Formula, Symmetry, Case, Method, Remark, Result
rhombohedral Al2Bi2SrO7, #155, -, r2SCAN meta-GGA, -, optical permittivity ε_opt 3.43; lattice contribution to the static dielectric constant 8.10; optical refractive index 1.85; Δn 0.144; sub-gap reflectivity R 0.089; electronic polarizability 21.3 Å³ per formula unit
SrV2SiO8, P-3, -, r2SCAN meta-GGA, has imaginary modes, largest imaginary phonon frequency -48 cm^-1; frequency of the highest phonon mode 1055 cm^-1; highest long-wavelength LO phonon frequency ωLO 1028 cm^-1
orthorhombic KMgN2H3, #62, holes, r2SCAN + spin-orbit coupling, -, Seebeck coefficient at 900 K and a carrier concentration of 1e+18 cm⁻³ 742 uV/K; Seebeck coefficient at 900 K and a carrier concentration of 1e+19 cm⁻³ 543 uV/K; Seebeck coefficient at 900 K and a carrier concentration of 1e+20 cm⁻³ 344 uV/K; Seebeck coefficient at 900 K and a carrier concentration of 1e+21 cm⁻³ 136 uV/K
hexagonal Au2Ba, #191, -, r2SCAN meta-GGA, -, intraband plasma frequency Ωp 4.2 eV; rms electron speed at EF 0.84 ×10⁶ m/s; total density of states at EF (spin up + spin down) 0.27 per eV per atom; λ 0.29; λtr 0.29; λtr-weighted median phonon energy 5.5 meV